Computed values

chalcopyrite BeSnAs2 [I-42d], (110) surface by r2SCAN (remark: on (110), S next to Sn, H to As) => energy of H2S's fragments side by side in the try's functional -1.44 eV